Computed values

| Compound | Symmetry | Case | Theory | Electronic density of states near the Fermi level (within about 0.2 eV) [states/eV per atom] | Spin polarization P close to the Fermi level [%] | Largest on-site spin moment [μB] | E_strained − E_unstrained [meV per atom] | Uniaxial stress (tension positive) [GPa] |
|---|---|---|---|---|---|---|---|---|
| ZrVS3Se | Pm | +1.5% uniaxial strain along [010], other dimensions held | rVV10 | 0.531 | 90.48 | 1.083 | 1.591 | 1.461 |